Simulation summary

We ran r2SCAN meta-GGA on PbTh in R-3m, no. 166 and found that its ΔHf is -0.28 eV/atom.
When Ge2NbTa2Zr in P4mm, no. 99 is calculated with rSCAN (remark: doubtful: it includes the strain energy of another functional's geometry), the ΔHf is -0.54 eV/atom.
When AlIn2Se4 in P-421m, no. 113 is calculated with DFT (PBEsol), the ΔHf is -0.51 eV/atom.
When Ga5N2PAs2 in Imm2 is calculated with r2SCAN meta-GGA, the ΔHf is -0.32 eV/atom.